Computed values

Calculations on the aqueous cleavage of the Ge-O bond of GeF3-OSiH3 (a cluster model of SiGe's oxide) by H2O2 (keeping its O-O bond) (associative attack at 1 molar etchant, with 3 more water molecules included explicitly) with PBE0-D3(BJ)/SMD//B3LYP-D4 (remark: this method missed its lab check) yield a Gibbs energy ΔG of the post-reactive complex relative to the reactants at infinite separation (25 °C) of 0.5 kJ mol⁻¹.
With HSE06-D3(BJ)//r²SCAN+rVV10, we obtain for the reaction O-H* + Hf(NMe2)4 → O-Hf(NMe2)3* + HNMe2 (Hf(NMe2)4 = tetrakis(dimethylamido)hafnium) at a full inhibitor layer of bis(dimethylamino)dimethylsilane (bound by SiMe2(NMe2)2 + H* → SiC4H12N* + C2H7N; 1.4 per nm²), less one molecule per cell, on Cu2O(100) surface bearing 5.6 bridging OH groups per nm², representing the native oxide of copper (A = 1.43 nm² per cell) (remark: not checked against measurements; an unconfirmed saddle) an apparent barrier (transition state vs. separated reactants) of -1.54 eV and an energy barrier with respect to the adsorbed state of 0.10 eV.
With r²SCAN-D4//ωB97X-D3(BJ), we obtain for the gas-phase dissociative electron attachment e⁻ + MoCpBr → MoBr⁻ + Cp (remark: not checked against measurements) a minimum energy thermochemically required for the reaction at 0 K of 2.25 eV.
With scalar-relativistic PBE0, we obtain for the Sc + Y system (two neutral atoms in free space) (lowest electronic state found, classical scattering, repulsive part of the potential, vs. center-of-mass energy) (remark: not checked against measurements) a transport cross section at 100 eV of 4.14 Å², a transport cross section at 300 eV of 2.51 Å², a transport cross section at 1000 eV of 1.29 Å² and a transport cross section at 3000 eV of 0.624 Å².
With optB88-vdW//rev-vdW-DF2, we obtain for the reaction cyclo[CH(SiH)CHCHCHCH]* → (Cp)* + SiH* on Si-terminated CoSi2(111) (remark: not checked against measurements) a reaction energy relative to isolated adsorbed species, without coadsorbate interactions of 0.22 eV.
Calculations on adsorbed HF on Si-terminated Mo3Si(110) with rev-vdW-DF2 (remark: this method missed its lab check on binding energies) yield a Gibbs free energy change on adsorption (harmonic) at 200 °C and 10 Pa of 0.70 eV, a Gibbs free energy change on adsorption (harmonic) at 300 °C and 10 Pa of 0.89 eV and a Gibbs free energy change on adsorption (harmonic) at 400 °C and 10 Pa of 1.08 eV.
With r²SCAN+rVV10, we obtain for the band of the bend of SiH bonded to Ge and two Si (mixed with the motion of the slab's own bonds; the lower in wavenumber of 2 such; one mode per cell) at the reacting site after the step SiH2* → SiH* + H* (bridging neighbouring atoms of two dimers in one row (Si and Ge)) on otherwise clean Si(001)-2×1 (2.4 nm² cell) (remark: the product may have lower forms) a share of the assigned vibration in the band of 54 %.
Calculations on the reaction Ti(C6H6)2* → Ti(C6H6)* + C6H6* on Al-terminated γ-TiAl(110) with r²SCAN+rVV10//rev-vdW-DF2 (remark: the same calculation in rev-vdW-DF2 missed its lab check; the energy of spin polarization is rev-vdW-DF2's; the saddle is mainly another motion than the bond's breaking; the slab's lower magnetic state isn't used) yield an activation energy (E_a) relative to the adsorbed reactant state of 1.14 eV and an E_TS relative to the gas-phase reactant of 0.39 eV.
With r2SCAN meta-GGA, we obtain for an O atom (bonded to 2 In and 1 Zn; 3.55 Å from the defect) at interstitial H (charge -1; as a hydroxyl; nearest metals Ga at 2.4 Å, In at 2.8 Å, In at 2.9 Å, In at 3.1 Å and Ga at 3.1 Å) in amorphous In-Ga-Zn oxide (In:Ga:Zn = 3:2:1) (remark: such values missed their lab check; a learned potential made the glass; metals trap two of the electrons, and in HSE06 such forms are almost never as stable as charge +1; includes a lasting rearrangement of the glass) a ¹⁷O quadrupolar coupling constant C_Q of 3.82 MHz and a quadrupolar asymmetry parameter η_Q of 0.09.
With transition-state theory on r²SCAN+rVV10, we obtain for butylphosphonic acid adsorbed on a-HfO2 (6.7 OH/nm²) (A = 1.19 nm² per cell) (remark: not checked against measurements; one patch of a glass that a learned potential made) an Arrhenius parameter E_a of molecular desorption at 250 °C of 2.20 eV, a log10 of the pre-exponential factor for molecular desorption in s⁻¹ at 250 °C of 20.8, a lg(k_des/s⁻¹), molecular desorption, T = 150 °C of -5.4, a lg(k_des/s⁻¹), molecular desorption, T = 250 °C of -0.3, a lg(k_des/s⁻¹), molecular desorption, T = 350 °C of 3.0 and a lg(k_des/s⁻¹), molecular desorption, T = 450 °C of 5.5.
Calculations on gaseous Fe(allyl) (name: (allyl)iron) with PBE0-D3(BJ)//ωB97X-D3(BJ) (remark: not checked against measurements) yield an anion vertical detachment energy of 0.91 eV.
With rev-vdW-DF2, we obtain for the reaction Mo(CH3)Cl* → Mo(CH3)* + Cl* on Mo(321) (remark: this method puts whole depositions too far uphill) a reaction energy relative to isolated adsorbed species, without coadsorbate interactions of -0.30 eV.
Calculations on CCHCHC adsorbed on Ir(211) precovered with 5.5 O per nm² (1.09 nm² cell) with rev-vdW-DF2 yield a minimum adsorbate–surface C–Ir distance of 1.92 Å, a r_max(C–C), adsorbate-internal bonds of 1.44 Å and a carbon–hydrogen bond length in the adsorbate of 1.09 Å.
With r2SCAN meta-GGA, we obtain for a Ga atom (neighbours O at 1.82, 1.83 and 1.89 Å; H at 1.59 Å; nearest metal In at 3.19 Å; 1.59 Å from the defect) at an O vacancy holding one H (charge +1; as H on metal; the missing O was bonded to 2 In and 1 Ga; nearest metals Ga at 1.8 Å, In at 2.3 Å, In at 2.4 Å, Ga at 3.3 Å and Zn at 3.4 Å) in low-density non-crystalline InGaZnO4 (mass density 4.75 g/cm³) (remark: not checked against measurements; a learned potential made the glass; without the cell's charged background, about 0.2 eV higher per unit of positive charge; with the core hole its sign may differ) an initial-state contribution to the Ga 1s binding energy shift from the average over Ga atoms in the defect-free film of 0.30 eV and a Ga 1s binding energy shift in the initial-state approximation, relative to the same atom without the defect of 0.37 eV.
Calculations on a Ga atom (with a share of the trapped electrons; neighbours O at 1.87, 1.90 and 1.91 Å; nearest metal In at 2.73 Å; 1.7 Å from the defect) at an O vacancy (charge 0; the missing O was bonded to 2 In, 1 Ga and 1 Zn; nearest metals In at 1.4 Å, Ga at 1.7 Å, Zn at 2.5 Å, In at 2.5 Å and In at 3.7 Å) in amorphous In-Ga-Zn oxide (In:Ga:Zn = 3:1:1) with r2SCAN meta-GGA (remark: a learned potential made the glass) yield an additional s electron count in the atom's sphere compared with its defect-free value of 0.07.
Calculations on oxygen incorporated interstitially at the boundary between (011) twins in the C54 phase of TiSi2 (0.88 solutes/nm², a < b < c setting) with r2SCAN meta-GGA yield a minimum O-Si internuclear distance of 1.69 Å, a minimum O-Ti internuclear distance of 2.11 Å, a q_Bader(O solute) of -1.74 e and a solute-induced expansion normal to the boundary (relative to the clean boundary) of 0.05 Å.
With HSE06 + Boltzmann transport with a constant mean free path, we obtain for Zr3As2 (space group Pnma) (r2SCAN-relaxed structure, b < c < a) (remark: the same calculation in r2SCAN missed its lab check; a component's sign depends on the scattering that is assumed) an ordinary R_H (B ∥ a, B → 0, 295 K) of -1.31 ×10⁻¹⁰ m³/C, an ordinary R_H (B ∥ b, B → 0, 295 K) of -19.9 ×10⁻¹⁰ m³/C, an ordinary Hall coefficient R_0 in the low-field limit (T = 295 K, H ∥ c, negative for electrons) of 5.06 ×10⁻¹⁰ m³/C and a directionally averaged low-field Hall coefficient R_0 at T = 295 K of -5.38 ×10⁻¹⁰ m³/C.
With HSE06 ΔSCF, we obtain for an O atom (bonded to 2 Si at 1.63 to 1.64 Å with an angle of 131°; 3.5 Å from the defect's centre; 1.7 Å into the Si from the interface) at a Si dangling bond (backed by three Si, a model of the Pb1 centre) (charge -1; 0.7 Å into the Si from the interface) in a stack of SiO2/Si(001) (model 3) (remark: atoms' shifts narrowly missed their lab check; one small model of the interface) a ΔE_B(O 1s) relative to the same atom in the defect-free system of -0.71 eV.
With r²SCAN+rVV10 with HSE06 band edges, we obtain for interstitial Au in 2H-WSe2 (space group P63/mmc) (in the growth that favours it most, with chemical potentials relative to the elements of 0 eV for Au) (remark: a lower state may be missing; not checked against measurements) a formation energy E_f of the defect with charge +1 for a Fermi level at the top of the valence band of 2.19 eV, a formation energy E_f of the defect with charge 0 for a Fermi level at the top of the valence band of 3.26 eV, a formation energy E_f of the defect with charge -1 for a Fermi level at the top of the valence band of 4.44 eV and a formation energy for E_F in the middle of the band gap of 2.94 eV.
Calculations on hcp Ru(10-10) under a thin melt-quenched SiO2 layer (layer of 39 atoms per nm², mean of 2 samples, cut with its top layer 0.78 Å above the next, 92 Å² surface cell) with PBEsol + Boltzmann transport (remark: the same calculation in r2SCAN missed its lab check; a learned potential made the layer) yield a diffuse scattering fraction 1 - p (0 for specular scattering) of 0.807, a surface-scattering contribution to the resistivity–thickness product per surface, thick-film limit, averaged over current directions of 5.47 μΩ cm nm, a (ρ_film − ρ_0)·t/2 for a thick film with two identical surfaces, j ∥ [1-210] of 7.15 μΩ cm nm and a (ρ_film − ρ_0)·t/2 for a thick film with two identical surfaces, j ∥ [0001] of 3.79 μΩ cm nm.
Calculations on interstitial Cu in B-Nb2O5 (space group C2/c) (in the growth that favours it most, with chemical potentials relative to the elements of 0 eV for Cu) with r²SCAN with HSE06 band edges (remark: a lower state may be missing; an unsure finite-size correction; not checked against measurements) yield a formation energy E_f of the defect with charge +5 for a Fermi level at the top of the valence band of -6.96 eV.
Calculations on vacancy-mediated W diffusion on the Cu sublattice in Cu (space group Fm-3m) (path: the lowest for long-range travel) with RPBE yield an E_m of 1.16 eV.
Calculations on the gas-phase ion-pair formation e⁻ + HfF4(PMe3) → HfF4⁻ + PMe3⁺ + e⁻ with r²SCAN-D4//ωB97X-D3(BJ) (remark: not checked against measurements) yield a minimum energy thermochemically required for the reaction at 0 K of 8.01 eV.
Calculations on EtSH adsorbed on fluorinated bixbyite In2O3(111), with 3.4 bridging F per nm² (not dissociated, surface concentration 0.56E14 cm-2) with r²SCAN+rVV10 yield a substrate deformation energy E_def,sub of 0.18 eV, an adsorbate deformation energy of 0.05 eV, an interaction energy of the strained adsorbate and surface in the distortion/interaction analysis of -1.41 eV and a nonlocal correlation contribution to the adsorption energy (dispersion) of -0.29 eV.